Simulation summary

With r2SCAN meta-GGA, we obtain for RhIr (I41/amd) a mean interband ε2 from 800 to 2500 nm of 77. With r2SCAN meta-GGA, we obtain for FeB-type NdPt a mean interband ε2 from 800 to 2500 nm of 31. With r2SCAN meta-GGA, we obtain for La2IrGe3 (P6/mmm) a mean interband ε2 from 800 to 2500 nm of 25. Calculations on LaPdAuSn (#187) with r2SCAN meta-GGA yield a mean interband ε2 from 800 to 2500 nm of 33. Calculations on BaCa2Zn2Ge2 (R-3m) with r2SCAN meta-GGA yield a mean interband ε2 from 800 to 2500 nm of 13. With r2SCAN meta-GGA, we obtain for Ca₃Y₃Ge₄ (#38) a mean interband ε2 from 800 to 2500 nm of 14. With r2SCAN meta-GGA, we obtain for TiAgAl (Cmcm) a mean interband ε2 from 800 to 2500 nm of 34. With r2SCAN meta-GGA, we obtain for Hf₃TiSb₂As₂ (#156) a mean interband ε2 from 800 to 2500 nm of 34.